Calculated properties

With DFT-r2SCAN, we obtain for SrMg3SnN4 (Cm) a cell volume per atom of 14.1 A^3/atom.